DFT results

When NH2(ads) on Rh(111) with an initial EtCp coverage of 1.9 per nm² (1.57 nm² cell) is calculated with RPBE//rev-vdW-DF2 (remark: the same calculation in rev-vdW-DF2 missed its lab check on clean surfaces), the E_f (vs. NH3(g), H2(g)) is 0.37 eV.

We ran harmonic transition-state theory on optB88-vdW//rev-vdW-DF2 on CF3* → CF2* + F* on Cu(111) (remark: the same calculation in rev-vdW-DF2 missed its lab check on barriers) and found that its log10 of the forward rate constant in s⁻¹ at 200 °C is 8.3, its log10 of the forward rate constant in s⁻¹ at 300 °C is 9.1, its log10 of the forward rate constant in s⁻¹ at 400 °C is 9.7 and its log10 of the reverse reaction rate per site in s⁻¹ at unit coverages and 300 °C is 10.6.

We ran ωB97M-V//r2SCAN+rVV10 on the reaction Cd* + 2 F* + 2 CH4(g) → Cd vacancy + Cd(CH3)2(g) + 2 HF(g) at a top Cd atom (originally bonded to 7 F) on CdF2(111) (1.50 nm² cell) (remark: r2SCAN+rVV10 missed its lab check on which materials etch) and found that its ΔE_overall per atom removed is 6.10 eV.

We ran r2SCAN meta-GGA on substitutional Bi on the N site at the (0001) extrinsic stacking fault in GaN (gallium nitride) (P63mc, hexagonal) (charge 0) (remark: not checked against measurements) and found that its E_seg at the site nearest the fault plane, negative for binding is -0.088 eV, its ΔE_seg (most favorable site near the fault, negative = segregation favored) is -0.130 eV and its Δγ per 1% of sites (dilute random solution estimate) is -3.6 mJ/m².

We ran LAK on r2SCAN geometries on a Ga atom (neighbours O at 1.91, 1.94, 1.94, 2.00 and 2.08 Å; nearest metal Ga at 2.84 Å; 5.34 Å from the defect) at interstitial H (charge 0; as a hydroxyl; nearest metals Ga at 2.2 Å, Ga at 2.6 Å, Ga at 2.7 Å, Ga at 2.7 Å and Ga at 2.7 Å) in amorphous Ga2O3 (remark: a learned potential made the glass; this form is never the stable one in HSE06) and found that its s contribution to the local spin moment in the PAW sphere is 0.004 electrons, its l = 1 projected spin population in the atom's PAW augmentation sphere is 0.003 electrons and its d-orbital spin population in the atom's PAW sphere is 0.001 electrons.

We ran rev-vdW-DF2 on CoCp(CO)2 adsorbed on Co(0001) and found that its shortest Co-Co bond length at the adsorbate/surface interface is 2.47 angstrom, its d_min(C–Co), adsorbate C to surface Co is 1.97 angstrom, its d_min(O–Co), adsorbate O to surface Co is 2.09 angstrom, its longest Co–C bond in the adsorbed species is 2.12 angstrom, its max. C-C bond length (adsorbate) is 1.43 angstrom and its adsorbate C–O bond length is 1.25 angstrom.

When the gas-phase dissociative electron attachment e⁻ + BCl2(dmp) → BCl2⁻ + dmp (dmp: 3-dimethylaminopropyl) is calculated with r2SCAN-D4//ωB97X-D3(BJ) (remark: not checked against measurements), the thermochemical reaction threshold ΔE(0 K) is 3.85 eV.

We ran LAK on r2SCAN geometries on an O atom (bonded to 3 Ga; 3.09 Å from the defect) at an O vacancy (charge +2; the missing O was bonded to 2 In and 1 Zn; nearest metals In at 2.2 Å, Zn at 2.5 Å, Ga at 2.9 Å, In at 3.4 Å and Zn at 3.5 Å) in amorphous InGaZnO4 (cooled at 3 K/ps) (remark: such values missed their lab check; a learned potential made the glass) and found that its nuclear quadrupole coupling constant C_Q of ¹⁷O is 5.61 MHz.

When the aqueous oxidation of the Si-H bond of Si(SiH3)3-H (a cluster model of silicon) by H2O2 with HCl (3 further explicit waters, etchant at 1 mol/L, its parts already together, one-step oxidation) is calculated with ωB97M-V/SMD//B3LYP-D4 (remark: this method missed its lab check; probably too high, as this functional overestimates saddles with a long O-O bond), the in vacuo electronic energy contribution to the free energy of activation at 25 °C is 58.5 kJ/mol, the continuum solvation contribution to the Gibbs energy of activation at 25 °C is 36.1 kJ/mol, the zero-point component ΔE_ZPE of the Gibbs activation energy at 25 °C is -6.4 kJ/mol, the thermal enthalpy term ΔH‡_therm of the Gibbs energy of activation at 25 °C is 3.0 kJ/mol and the entropic component of the activation free energy (−TΔS, 25 °C) is 47.9 kJ/mol.

We ran RPBE on a single Mo adatom on Mo(110) with Pb in a quarter of its top layer (remark: not checked against measurements; the adatom is metastable, as it's lower once it enters or rearranges the surface; the added element's arrangement is assumed) and found that its E_d (hopping, easiest direction) is 1.401 eV and its activation barrier for atomic exchange between the adatom and the surface layer is 1.417 eV.

We ran optB88-vdW//rev-vdW-DF2 on the reaction CHCH(CH)O* → CHCH(C)O* + H* on Ir(211) (remark: not checked against measurements) and found that its reaction energy for separately adsorbed reactants and products is 0.06 eV.

We ran scalar-relativistic Hartree-Fock on a free pair of neutral strontium and tungsten atoms (lowest electronic state found, spin-unrestricted) (remark: unlike r2SCAN's) and found that its number of unpaired electrons (n_α − n_β) at r = 2.4 Å is 6, its number of unpaired electrons (n_α − n_β) at r = 2.6 Å is 4 and its number of unpaired electrons (n_α − n_β) at r = 2.8 Å is 4.

We ran transition-state theory on r2SCAN+rVV10 on the reaction O-BCl2* + H → O-BCl* + HCl (ligand's removal by a hydrogen atom; following O-H* + BCl3 → O-BCl2* + HCl; the grafted B is bonded to one O of the surface) on α-cristobalite SiO2(101) with single silanols (one OH per surface Si) at 4.9 per nm² (1.63 nm² cell) (remark: not checked against measurements) and found that its log10 of the reaction rate per free site in s⁻¹ from the gas at 1 Torr and 100 °C is -5.3, its log10 of the reaction rate per free site in s⁻¹ from the gas at 1 Torr and 200 °C is -3.0, its log10 of the reaction rate per free site in s⁻¹ from the gas at 1 Torr and 300 °C is -1.6 and its log10 of the reaction rate per free site in s⁻¹ from the gas at 1 Torr and 400 °C is -0.5.

When the SeF3 + F⁻ channel of DEA to gaseous SeF4 is calculated with r2SCAN-D4//ωB97X-D3(BJ) (remark: not checked against measurements), the thermochemical reaction threshold ΔE(0 K) is 0.58 eV.

We ran ωB97M-V//ωB97X-D3(BJ) on gaseous TiF4(CO) (name: carbonyltetrafluorotitanium) (remark: not checked against measurements; probably too low, as the hole spreads too widely) and found that its vertical IP is 14.13 eV.

We ran r2SCAN ΔSCF on As replacing Si (As_Si) in beta-silicon nitride (P63/m, hexagonal) (charge -3, atom: As with 2 N at 1.94 to 1.95 Å and 1 Si at 2.39 Å, part of the defect) (remark: such values missed their lab check) and found that its As 3d XPS chemical shift vs. As on the Si site (q = +1) is -6.04 eV, its initial-state contribution to the As 3d core-level shift relative to substitutional As on the Si site in charge state +1 is -6.19 eV and its final-state screening term in ΔE_B(As 3d) relative to As_Si(q = +1) is 0.15 eV.

When RuAl (Pm-3m) (in compression along [111], other stresses relaxed) is calculated with r2SCAN meta-GGA (remark: past the first instability in r2SCAN), the σ_true (compression positive) at compressive strain ε = 24% is 231.6 GPa, the σ_true (compression positive) at compressive strain ε = 26% is 278.7 GPa, the σ_true (compression positive) at compressive strain ε = 28% is 336.3 GPa and the σ_true (compression positive) at compressive strain ε = 30% is 406.0 GPa.

When gaseous CoCp(vtms)(CO) (vtms: vinyltrimethylsilane) is calculated with PBE0-D3(BJ), the shortest Co-C distance, centre to ligand is 1.719 angstrom, the largest Co-C separation between central Co and a ligand C is 2.095 angstrom, the intrinsic atomic orbital charge on the central Co is 0.77 e and the Bader partial charge on the Co centre is 0.64 e.

We ran r2SCAN+rVV10 on rock salt-type AlN:Ga (66.7% of cations) (stress-free, one quasi-random Ga32Al16N48 cell) and found that its effective coordination of Al atoms is 6.0, its mean interatomic distance from Al to its bonded neighbors is 2.051 angstrom, its effective coordination of Ga atoms is 6.0, its mean interatomic distance from Ga to its bonded neighbors is 2.090 angstrom, its effective coordination of N atoms is 6.0 and its mean interatomic distance from N to its bonded neighbors is 2.076 angstrom.

We ran r2SCAN+rVV10 on the reaction Si-N + H2O → Si-OH + H-N of one molecule with one Si-N bond in silicon-rich hydrogenated amorphous silicon nitride (SiN:H) with 13% H (modelled as Si52N56H16) (at one 1.75 Å bond picked for a low transition state, with the attacked Si bonded to 3 N and 1 Si, and the leaving N to 1 H and 2 Si at angles of 109° and 123° to the bond) (remark: barely checked against measurements; the glass is a bond-switching model; probably about 0.2 eV too low, to judge by coupled cluster on molecules; the attacked bond doesn't fully break) and found that its saddle-point energy (isolated molecule + pristine glass taken as zero) is -0.03 eV and its reaction barrier measured from the molecule's most stable state beside the bond is 0.55 eV.

We ran r2SCAN-D4/SMD//B3LYP-D4 with no outer waters on the reaction of [Ru(C2H3O2)(H2O)5]²⁺ with C2H3O2⁻ in water to give [Ru(C2H3O2)2(H2O)4]⁺ and H2O (ligand, in any protonation state: acetate) (remark: the same calculation in ωB97M-V/SMD missed its lab check; the method's mean absolute error on like measurements is 8.8 log units) and found that its decadic logarithm of the complexation constant at 25 °C is 14.0.

We ran r2SCAN+rVV10 on the reaction C2H4(g) → C2H4* (addition to dangling bonds; one C atom bonds to each site) at neighbouring atoms of two dimers in one row (bare Ge and bare Ge) on clean Si(001)-(2×1) (2.36 nm² cell) (remark: not checked against measurements; a state with two lone dangling bonds may have a lower, spin-polarized form) and found that its reaction energy from separated reactants to product is -1.44 eV.

We ran r2SCAN-D4//ωB97X-D3(BJ) on the gas-phase dissociation SiEt4 → SiEt3 + C2H5 (remark: not checked against measurements) and found that its BDE(0 K) is 3.40 eV.

When the aqueous equilibrium [TaOF3(OH)(H2O)]⁻ ⇌ [TaOF3(OH)2]²⁻ + H⁺ is calculated with LC-ωPBE-D3(BJ)/SMD//B3LYP-D4 with no outer waters and a literature proton hydration energy (remark: the same calculation in ωB97M-V/SMD missed its lab check; the method's mean absolute error on like measurements is 4.1 log units), the dissociation constant (pKa, 25 °C) is 11.2.

When an F atom (bonded to Si of the surface) of reacted BF3 (split into CH3BF2 (with CH3 from the slab, with no bond to the surface) and F (on Si)) on Si(111), with one CH3 on each top Si atom (coverage 0.87 per nm²) is calculated with PBEsol ΔSCF on r2SCAN+rVV10 geometries (remark: not checked against measurements; other products may be lower), the F 1s CLS vs. B-bonded F in gas-phase BF3 is -5.24 eV.

We ran ωB97M-V/SMD//B3LYP-D4 with no outer waters and a literature proton hydration energy on the acid dissociation [SnF3(OH)(H2O)2] ⇌ [SnF3(OH)2(H2O)]⁻ + H⁺ in water (remark: this method missed its lab check; the method's mean absolute error on like measurements is 4.1 log units) and found that its dissociation constant (pKa, 25 °C) is -1.0 and its standard reaction Gibbs energy at 25 °C is -5.9 kJ/mol.

When the gas-phase dissociative ionization e⁻ + V(NEtMe) → V + NEtMe⁺ (rearranged) + 2 e⁻ is calculated with CCSD(T)//ωB97X-D3(BJ) (remark: not checked against measurements; a ground state's spin is unsure), the thermochemical reaction threshold ΔE(0 K) is 8.20 eV.

When an intermediate in the gas-phase ligand metathesis MoOF4 + AlH3 → MoH(O)F3 + AlH2F (singlet, with both the old and the new bonds) is calculated with ωB97X-V, the r(Mo–F) of the scissile bond is 2.28 angstrom, the Mayer bond order for the molybdenum–fluorine bond that undergoes cleavage in the reaction is 0.23, the r(Al–H) of the scissile bond is 1.90 angstrom, the Mayer bond order for the aluminum–hydrogen bond that undergoes cleavage in the reaction is 0.24, the Mo–H distance (bond formed in the reaction) is 1.80 angstrom and the molybdenum-hydrogen bond order from Mayer analysis for the bond that the reaction forms is 0.68.

When the acid dissociation [Y(OH)(H2O)7]²⁺ ⇌ [Y(OH)2(H2O)5]⁺ + H2O + H⁺ in water is calculated with ωB97M-V/SMD//B3LYP-D4 with 12 explicit outer waters plus a DLPNO-CCSD(T) correction found without them (remark: the same calculation in ωB97M-V/SMD missed its lab check; the method's mean absolute error on like measurements is 1.9 log units), the dissociation constant (pKa, 25 °C) is 9.4.

We ran r2SCAN+rVV10 with HSE06 band edges on H in an interstitial position (H_i) in 2H-molybdenum disulfide (P63/mmc, hexagonal) (remark: not checked against measurements) and found that its highest thermodynamically stable charge state is 1 e and its lowest stable defect charge state is -1 e.

When the gas-phase reaction Ru(EtCp)(dmpd) + HF → Ru(dmpd)F + EtCpH (dmpd: 2,4-dimethylpentadienyl) is calculated with transition-state theory on CCSD(T)//PBE0-D3(BJ) (remark: not checked against measurements; the saddle lies below the separated products; the barrier from the reactants' complex may be much higher), the log10 of the pseudo-first-order rate constant in s⁻¹ at 100 Pa of co-reactant and 200 °C is -15.2, the log10 of the pseudo-first-order rate constant in s⁻¹ at 100 Pa of co-reactant and 300 °C is -11.3 and the log10 of the pseudo-first-order rate constant in s⁻¹ at 100 Pa of co-reactant and 400 °C is -9.2.

We ran PBEsol on r2SCAN geometries on an extra Ni atom in amorphous SiO2 (charge 0, mean over cells) (remark: not checked against measurements; a learned potential made the glass; an electronic state is unsure) and found that its energy barrier to migrate 10 Å from the most stable site is 1.26 eV.